Formula  Space group  Functional  Result
Y6BiAs2Te3  C2/m  r2SCAN+rVV10  mean Bader basin volume (Y) 16.7 Å³; mean Bader basin volume (Bi) 41.4 Å³; mean Bader basin volume (As) 34.8 Å³; mean Bader basin volume (Te) 41.0 Å³
orthorhombic KNiSO4F  Pna2_1  r2SCAN+U  hole mass (along a) 3.2 m_e; hole mass (along c) 7.5 m_e; hole mass (along b) 16 m_e
orthorhombic Ga3La2  Cmcm  DFT (r2SCAN)  nearest neighbours (Ga–Ga) 2.47 Å; nearest neighbours (La–Ga) 3.20 Å
tetragonal In6Pd4Ca  I-42m  DFT (r2SCAN)  absorption of a small sphere in water (400 to 700 nm) 15 μm²/μm³; absorption of a small sphere in water (700 to 1350 nm) 5.6 μm²/μm³
triclinic Mo4UNa6O18  P-1  DFT (r2SCAN)  distance to the next valence band 0.00 eV
monoclinic CoSr2O3Cl  P2_1/m  DFT (r2SCAN)  mean spins with what they induce (Co) 3.56 μB
monoclinic MgGeSe3  P2_1/m  r2SCAN+rVV10  electrons per atom (filled shells, Ge 4s) 1.3; band centre from the valence band top (filled shells, Ge 4s) -9.75 eV; electrons per atom (filled shells, Ge 4p) 2.2; electrons per atom (filled shells, Se 4p) 4.7; band centre from the valence band top (filled shells, Se 4p) -2.37 eV
monoclinic BeP  C2/m  r2SCAN with spin–orbit coupling  valence spin splitting 0.00 meV; valence spin splitting coefficient α 0.00 eV Å; conduction spin splitting 0.00 meV; conduction spin splitting coefficient α 0.00 eV Å
Sc2VTe4  Cm  r2SCAN+rVV10  electrons per atom (filled shells, Te 5p) 4.6; band centre from the valence band top (filled shells, Te 5p) -2.72 eV
RbBaRhH6  F-43m  r2SCAN shifted to the HSE06 gap  onset of direct absorption at 10 per μm 4.81 eV; direct absorption at 589 nm 0.00 per μm; efficiency of an ideal solar cell 0.5 μm thick by direct absorption 0.0 %
orthorhombic Zr2LaF11  Ibam  DFT (r2SCAN)  field gradient Vzz (La) 8.19 ×10²¹ V/m²; field gradient's asymmetry (La) 0.37; quadrupole coupling size (La) 40.8 MHz; highest NQR line (La) 8.63 MHz; field gradient Vzz (Zr) -6.41 ×10²¹ V/m²; field gradient's asymmetry (Zr) 0.36
tetragonal Pt2Ca5Sb  I4/mcm  DFT (r2SCAN)  mean Bader charge (Ca) 1.32 e; mean Bader charge (Pt) -2.15 e; mean Bader charge (Sb) -2.28 e
monoclinic Cu2Hf4AsP  Pm  DFT (r2SCAN)  field gradient Vzz (As) 3.23 ×10²¹ V/m²; field gradient's asymmetry (As) 0.13; quadrupole coupling size (As) 24.3 MHz; highest NQR line (As) 12.2 MHz; field gradient Vzz (P) 1.34 ×10²¹ V/m²; field gradient's asymmetry (P) 0.50
tetragonal RhFeSr3O7  I4mm  r2SCAN+U  states at the Fermi level 0.21 per eV per atom
monoclinic K2Cu(SeO4)2·6H2O  P2_1/c  DFT (r2SCAN)  bulk over shear modulus 2.38; longitudinal sound speed 3.89 km/s; transverse sound speed 2.02 km/s; mean sound speed 2.26 km/s; Debye temperature 302 K; minimum lattice thermal conductivity 0.89 W/(m K)
Cd(CH4N2S)2(SCN)2·2H2O  P-1  r2SCAN+rVV10  electron density of states mass 4.3 m_e; effective density of conduction states at 300 K 2.2e+20 per cm³; distance to the next conduction band 0.36 eV; hole mass 6.7 m_e; hole density of states mass 7.0 m_e; effective density of valence states at 300 K 4.7e+20 per cm³
VFe2Co  F-43m  DFT (r2SCAN)  unscreened plasma energy of free electrons 4.08 eV; lowest plasmon 15.43 eV; sunlight absorbed by an opaque piece 40 %; daylight through a 10 nm film 14 %; mean interband ε2 from 800 to 2500 nm 41
Ca2Cr2O7  C2/m  r2SCAN+U  volume 14.5 Å³ per atom
tetragonal Al5CuW2  P4/mmm  DFT (r2SCAN)  states at the Fermi level 0.092 per eV per atom
rhombohedral Cu3Si2  R-3m  DFT (r2SCAN)  states at the Fermi level per eV per atom of its element (Cu 3d) 0.095; states at the Fermi level per eV per atom of its element (Si 3p) 0.26
orthorhombic Pt5La2Si  Imm2  DFT (r2SCAN)  width of hyperbolic range 0.20 eV; mean interband ε2 from 800 to 2500 nm 34
ZrIrPdZn  I-4m2  DFT (r2SCAN)  quadrupole coupling size (Pd) 67.3 MHz; highest NQR line (Pd) 20.2 MHz; field gradient Vzz (Zn) -0.87 ×10²¹ V/m²; field gradient's asymmetry (Zn) 0.00; quadrupole coupling size (Zn) 2.56 MHz; highest NQR line (Zn) 0.769 MHz
Ba3CoSn2O9  P-3m1  r2SCAN+U  shear modulus 87.0 GPa; Young's modulus 220 GPa; Poisson ratio 0.26; density 6.95 g/cm³; hydrostatic bulk modulus 154 GPa; universal anisotropy index 0.22
monoclinic NiAgBr4  P2/m  r2SCAN+U+rVV10  magnetisation 0.23 T; spin polarisation at Fermi level -87 %